## In$_2$O$_3$(111) (bixbyite, Ia-3, fluorinated surface, 3.4 F/nm²), reaction In* + NMe3(g) → In(NMe3)* at a top In atom (originally bonded to 3 O and 3 F), A = 1.78 nm² per surface cell
r²SCAN+rVV10 results
remark: not checked against measurements; a state may be metastable
reaction energy ΔE for taking up the ligand: -0.86 eV

## Si-I, Au$_{\mathrm{Si}}$-Li$_{\mathrm{i}}$ pair, charge -1, spin 1/2, about C1 symmetry, nucleus: Si with 3 Si at 2.32 to 2.36 Å, 1 Au at 2.41 Å and 1 Li at 2.69 Å, 3.81 Å from the atom with the most spin
DD-PBE0 on HSE06 geometries results
remark: rough, as it's sensitive to the k-mesh; the isotropic part lacks core polarization
Si-29 contact hyperfine constant: -24.3 MHz
anisotropic ²⁹Si hyperfine constant b (A∥ = a + 2b): -7.29 MHz

## amorphous In-Ga-Zn oxide (In:Ga:Zn = 2:1:2), In atom (bonded to 4 O at 2.01 to 2.09 Å), defect-free, quenched sample 7
r²SCAN with semicore states results
remark: such values missed their lab check, which had only other elements; a learned potential made the glass; the sign means little, as η is near 1
¹¹⁵In quadrupolar coupling constant C_Q: 179 MHz

## α-cristobalite SiO$_2$(101) with a single-silanol density of 4.9 nm⁻², band of the O-H stretch of OH bonded to Hf (one mode per cell) at the reacting site after the step Hf-O-H* + TiCl4 → Hf-O-TiCl3* + HCl (earlier: HfCl4 binds at O-H and loses Cl as HCl, then H2O replaces the grafted group's Cl with OH, releasing HCl (three times)), A$_{cell}$ = 1.6 nm²
PBEsol results
remark: the product may have lower forms
average length of the stretching bonds: 0.969 Å

## zircon-type O$_4$SiZr, Al$_{\mathrm{Si}}$-H$_{\mathrm{i}}$ pair, most stable configuration of each charge state
DD-r²SCAN results
remark: not checked against measurements
relaxation volume in charge state 0: 5.5 Å³
slope of the defect formation energy versus biaxial strain in the (001) plane (tensile positive) for charge state 0: -63 meV/%
dE_f/dε for uniaxial stress ∥ [100] (ε > 0 in tension, q = 0, min. over orientations): -62 meV/%
strain sensitivity of the defect formation energy under [100] uniaxial tensile stress, signed maximum over orientations (q = 0): 2 meV/%

## N at the Ir/β-Si$_3$N$_4$ coincidence phase boundary, (111) plane of Ir against (0001) plane of β-Si$_3$N$_4$, one impurity atom per 1.60 nm², near-coincidence match of 25:3 surface cells, in-plane rotation 30°, misfit accommodated by straining Si$_3$N$_4$ 3.2% and 3.2%
PBEsol results
remark: the same calculation in r2SCAN missed its lab check; an idealized interface, with no sites tried inside the Si3N4; may include a gain of the host's own; the fracture surfaces are metastable; includes a transfer of charge that parted faces wouldn't have
Rice-Wang embrittlement energy per solute atom, signed negative for embrittlers and positive for cohesion enhancers, solute ending up on the Si$_3$N$_4$ fracture surface: 1.24 eV

## Ru(Me-amd) adsorbed on Ru(10-15) precovered with 13.3 O per nm², 1.35 nm² cell, Me-amd: N,N'-dimethylacetamidinate
optB88-vdW//rev-vdW-DF2 results
remark: the same calculation in rev-vdW-DF2 missed its lab check on clean surfaces; the layer rearranges into a higher form than its reference, and a lower one may exist; the search may have missed a lower arrangement of the layer; it binds differently on the clean surface
coverage-induced change in adsorption energy from the clean surface (positive if weaker): 1.62 eV

## rutile O$_2$Sn, Ag$_{\mathrm{Sn}}$ defect, net spin moment: 1 μB for charge 0, 2 μB for charge -1
HISS results
remark: such values missed their lab check
vertical emission energy for recombination of a conduction band electron with the defect in charge state 0: 1.32 eV
Franck-Condon photoionization energy for electron release from charge -1: 3.23 eV
vertical PL energy, valence band hole captured by the defect at q = -1: 0.82 eV
vertical absorption energy for exciting a valence band electron to the defect at charge 0: 2.73 eV

## diffusion of the pair of substitutional P and a vacancy on Ni sites along the Σ5 (210)[001] symmetric tilt grain boundary in CsCl-type NiAl
PBEsol results
remark: not checked against measurements; the defect's lowest form includes an antisite, and might come apart
ΔE$_{seg}$ (reference: same defect in bulk NiAl, negative = segregation favored): -1.58 eV

## polar Pca2₁ phase of HfO$_2$ with 6.25 cat.% Sc and 6.25 cat.% V, fully relaxed, single Hf$_{28}$Sc$_2$V$_2$O$_{64}$ SQS
r2SCAN results
remark: not checked against measurements; uncertain, as one strain is very soft
VRH bulk modulus: 170 GPa
VRH shear modulus: 91 GPa

## α-Al$_2$O$_3$, Ni$_{\mathrm{Al}}$ defect, charge 0, spin 1/2, about C1 symmetry, nucleus: O with 3 Al at 1.85 to 1.96 Å and 1 Ni at 1.98 Å, 1.98 Å from the atom with the most spin
HSE06 results
¹⁷O principal hyperfine coupling constant (smallest in magnitude): -25.6 MHz
principal component of A(¹⁷O) with the second-largest magnitude: -25.6 MHz
principal component of A(¹⁷O) with the largest absolute value: -50.6 MHz
core-polarization contribution to the ¹⁷O isotropic hyperfine coupling constant: 5.68 MHz

## amorphous Ga-Zn oxide (Ga:Zn = 5:1), O atom (bonded to 3 Ga; 2.47 Å from the defect) at an O vacancy with one H 2.1 Å away (charge -1; as H on metal; the missing O was bonded to 3 Ga; the metals nearest to the vacant site are Ga at 1.5 Å, Ga at 1.7 Å, Ga at 2.5 Å, Ga at 3.5 Å and Zn at 3.5 Å)
r2SCAN results
remark: not checked against measurements; a learned potential made the glass; metals trap two of the electrons; without the cell's charged background, about 0.2 eV higher per unit of positive charge; with the core hole its sign may differ
initial-state oxygen 1s core-electron binding energy minus its mean value in the film without defects: -0.85 eV
O 1s binding energy shift in the initial-state approximation, relative to the same atom without the defect: -0.42 eV

## beta-Ga$_2$O$_3$, Re$_{\mathrm{Ga}}$ defect, charge +1, spin 3/2, on the Ga site with 6 O at a mean 2.00 Å, about Cs symmetry, nucleus: O with 2 Ga at 1.85 Å and 1 Re at 2.00 Å, 2.0 Å from the atom with the most spin
PBEsol on HSE06 geometries results
¹⁷O isotropic hyperfine coupling constant: 0.09 MHz
uniaxial hyperfine constant b of the oxygen-17 nucleus (A∥ = a + 2b): -3.49 MHz
¹⁷O C$_Q$: 6.00 MHz
spin-up minus spin-down electron count in the atom's Voronoi cell: 0.135 electrons

## diamond-cubic Ge, Nb$_{\mathrm{Ge}}$ defect, 1E20 defects/cm3 of charge +1, Nb shifted off its lattice site (interstitial-like, adjacent vacancy), phonon scattering by carriers not included
r²SCAN + T-matrix and Boltzmann transport results
remark: this method missed its lab check on dopants that give free carriers; rough, as its electronic state depends on the k-points
κ$_L$ at 200 K: 40.3 W m⁻¹ K⁻¹
κ$_L$ at 400 K: 23.4 W m⁻¹ K⁻¹
κ$_L$ at 600 K: 17.0 W m⁻¹ K⁻¹

## hydroxylated monoclinic HfO$_2$($\bar{1}$11), with 2.3 terminal OH and 2.3 bridging OH per nm², reaction O-H* + GeF4 → O-GeF3* + HF (first ligand exchange), lateral cell size 1.31 nm²
RPBE//r²SCAN+rVV10 results
remark: r2SCAN+rVV10 missed its lab check on barriers
ΔE$_{TS}$ (vs. separated reactants): -0.26 eV
ΔE‡_rev (adsorbed products → TS): 0.57 eV

## rhombohedral BaTiO3 in R3m, Pd on Ti's site, in the growth that favours it most, with chemical potentials relative to the elements of -0.08 eV for Pd and -8.65 eV for Ti
r²SCAN with HSE06 band edges results
remark: a lower state may be missing; not checked against measurements
formation energy in the -3 charge state with the Fermi level at the valence band maximum: 8.20 eV